Calculated properties

Compound  Space group  Theory  Computed smallest direct gap [eV]
CsHSe  P2₁/m  r2SCAN0  4.627